Crystal & Case & Theory & Remark & Result \\
\hline
amorphous multicomponent oxide with In, Ga and Zn cations in a mole ratio of 4:1:1 & O atom (bonded to 3 In and 1 Ga at 1.92 to 2.34 Å), defect-free, quenched sample 6 & r2SCAN & such values missed their lab check; a learned potential made the glass; the sign means little, as η is near 1 & ¹⁷O quadrupole coupling C_Q (eQV_zz/h) 1.81 MHz; asymmetry parameter η of the electric field gradient tensor 0.99 \\
amorphous In-Zn oxide (In:Zn = 1:2) & O atom (bonded to 2 In and 2 Zn; 3.61 Å from the defect) at an O vacancy (charge 0; the missing O was bonded to 2 In and 2 Zn; nearest metals Zn at 1.7 Å, In at 2.1 Å, In at 2.1 Å, Zn at 2.7 Å and Zn at 3.3 Å) & HSE06 on r2SCAN geometries & such values missed their lab check; a learned potential made the glass; it may ionize in a larger cell & ¹⁷O quadrupole coupling C_Q (eQV_zz/h) 2.41 MHz \\
amorphous multicomponent oxide with In, Ga and Zn cations in a mole ratio of 1:2:1 & O atom (bonded to 1 In, 1 Ga and 1 Zn; 2.20 Å from the defect) at interstitial H (charge +1; as a hydroxyl; nearest metals Ga at 2.5 Å, Ga at 2.5 Å, Zn at 2.9 Å, In at 3.0 Å and In at 4.0 Å) & r2SCAN & such values missed their lab check; a learned potential made the glass; includes a lasting rearrangement of the glass & ¹⁷O quadrupole coupling C_Q (eQV_zz/h) 4.53 MHz; asymmetry parameter η of the electric field gradient tensor 0.29 \\
amorphous gallium-zinc oxide (2:1 Ga:Zn) & O atom (bonded to 2 Ga and 1 Zn; 3.50 Å from the defect) at interstitial H (charge +1; as a hydroxyl; nearest metals Zn at 2.3 Å, Ga at 2.4 Å, Ga at 2.9 Å, Zn at 3.0 Å and Ga at 3.1 Å) & LAK on r2SCAN geometries & such values missed their lab check; a learned potential made the glass; includes a lasting rearrangement of the glass & ¹⁷O quadrupole coupling C_Q (eQV_zz/h) 5.54 MHz \\
amorphous multicomponent oxide with In, Ga and Zn cations in a mole ratio of 1:3:2 & O atom (bonded to 1 In, 1 Ga and 1 Zn at 1.83 to 2.24 Å), defect-free, quenched sample 8 & r2SCAN & such values missed their lab check; a learned potential made the glass & ¹⁷O quadrupole coupling C_Q (eQV_zz/h) -5.19 MHz; asymmetry parameter η of the electric field gradient tensor 0.86 \\
amorphous Ga2O3 & O atom (bonded to 3 Ga; 2.88 Å from the defect) at interstitial H (charge +1; as a hydroxyl; nearest metals Ga at 2.3 Å, Ga at 2.4 Å, Ga at 2.7 Å, Ga at 2.7 Å and Ga at 3.0 Å) & HSE06 on r2SCAN geometries & such values missed their lab check; a learned potential made the glass & ¹⁷O quadrupole coupling C_Q (eQV_zz/h) 5.27 MHz \\
a-In$_2$O$_3$ & O atom (bonded to 4 In at 2.18 to 2.38 Å), defect-free, quenched sample 5 & HSE06 on r2SCAN geometries & such values missed their lab check; a learned potential made the glass & ¹⁷O quadrupole coupling C_Q (eQV_zz/h) 4.14 MHz \\
amorphous Ga-Zn oxide (Ga:Zn = 1:1) & O atom (bonded to 1 Ga and 3 Zn; 3.24 Å from the defect) at interstitial H (charge +1; as a hydroxyl; nearest metals Ga at 2.4 Å, Ga at 2.5 Å, Zn at 2.8 Å, Zn at 2.8 Å and Ga at 3.0 Å) & LAK on r2SCAN geometries & such values missed their lab check; a learned potential made the glass; the sign means little, as η is near 1 & ¹⁷O quadrupole coupling C_Q (eQV_zz/h) -1.79 MHz \\
a-InGaZnO$_4$ & O atom (bonded to 1 In and 3 Zn; 2.32 Å from the defect) at an O vacancy with one H 2.7 Å away (charge -1; as H on metal; the missing O was bonded to 1 In and 3 Zn; the metals nearest to the vacant site are In at 1.4 Å, Zn at 2.2 Å, Zn at 2.4 Å, Zn at 3.0 Å and In at 3.2 Å) & r2SCAN & such values missed their lab check; a learned potential made the glass; metals trap two of the electrons, and in HSE06 such forms are almost never as stable as charge +1; includes a lasting rearrangement of the glass & ¹⁷O quadrupole coupling C_Q (eQV_zz/h) -2.53 MHz; asymmetry parameter η of the electric field gradient tensor 0.85 \\
amorphous multicomponent oxide with In, Ga and Zn cations in a mole ratio of 3:2:1 & O atom (bonded to 2 In, 1 Ga and 1 Zn; 3.40 Å from the defect) at an O vacancy with one H 2.4 Å away (charge -1; as H on metal; the missing O was bonded to 1 In, 1 Ga and 2 Zn; the metals nearest to the vacant site are In at 1.7 Å, In at 1.9 Å, Ga at 2.5 Å, In at 2.5 Å and In at 3.4 Å) & HSE06 on r2SCAN geometries & such values missed their lab check; a learned potential made the glass; it may ionize in a larger cell; metals trap two of the electrons, and in HSE06 such forms are almost never as stable as charge +1 & ¹⁷O quadrupole coupling C_Q (eQV_zz/h) 2.42 MHz \\
amorphous Ga-Zn oxide (Ga:Zn = 1:2) & O atom (bonded to 3 Zn; 3.88 Å from the defect) at interstitial H (charge -1; as a hydroxyl; nearest metals Ga at 2.5 Å, Zn at 2.6 Å, Zn at 2.7 Å, Zn at 2.8 Å and Ga at 2.8 Å) & HSE06 on r2SCAN geometries & such values missed their lab check; a learned potential made the glass; metals trap two of the electrons, and in HSE06 such forms are almost never as stable as charge +1 & ¹⁷O quadrupole coupling C_Q (eQV_zz/h) 4.04 MHz \\
amorphous indium-zinc oxide (5:1 In:Zn) & O atom (bonded to 3 In and 1 Zn at 2.07 to 2.21 Å), defect-free, quenched sample 6 & HSE06 on r2SCAN geometries & such values missed their lab check; a learned potential made the glass & ¹⁷O quadrupole coupling C_Q (eQV_zz/h) 3.12 MHz \\
amorphous indium-zinc oxide (1:5 In:Zn) & O atom (bonded to 4 Zn; 3.44 Å from the defect) at interstitial H (charge +1; as a hydroxyl; nearest metals Zn at 2.4 Å, Zn at 2.4 Å, Zn at 2.5 Å, Zn at 2.6 Å and Zn at 2.7 Å) & HSE06 on r2SCAN geometries & such values missed their lab check; a learned potential made the glass; includes a lasting rearrangement of the glass & ¹⁷O quadrupole coupling C_Q (eQV_zz/h) -2.12 MHz \\
amorphous multicomponent oxide with In, Ga and Zn cations in a mole ratio of 2:1:2 & O atom (bonded to 3 In and 1 Zn; 3.40 Å from the defect) at an O vacancy with one H 2.1 Å away (charge -1; as H on metal; the missing O was bonded to 3 In and 1 Zn; the metals nearest to the vacant site are Zn at 1.7 Å, In at 1.7 Å, In at 2.1 Å, In at 2.6 Å and Zn at 3.6 Å) & LAK on r2SCAN geometries & such values missed their lab check; a learned potential made the glass; it may ionize in a larger cell; metals trap two of the electrons, and in HSE06 such forms are almost never as stable as charge +1 & ¹⁷O quadrupole coupling C_Q (eQV_zz/h) -2.90 MHz \\
amorphous In-Ga-Zn oxide (In:Ga:Zn = 2:1:3) & O atom (bonded to 1 In and 3 Zn; 3.67 Å from the defect) at interstitial H (charge -1; as H on metal; nearest metals In at 1.8 Å, Ga at 1.9 Å, Zn at 2.5 Å, Zn at 3.2 Å and In at 3.3 Å) & r2SCAN & such values missed their lab check; a learned potential made the glass; usually not the lowest form at this charge; includes a lasting rearrangement of the glass; the sign means little, as η is near 1 & ¹⁷O quadrupole coupling C_Q (eQV_zz/h) -2.26 MHz; asymmetry parameter η of the electric field gradient tensor 0.92 \\
amorphous In-Ga-Zn oxide (In:Ga:Zn = 3:1:1) & O atom (bonded to 3 In and 1 Zn at 1.97 to 2.22 Å), defect-free, quenched sample 8 & HSE06 on r2SCAN geometries & such values missed their lab check; a learned potential made the glass & ¹⁷O quadrupole coupling C_Q (eQV_zz/h) 0.86 MHz \\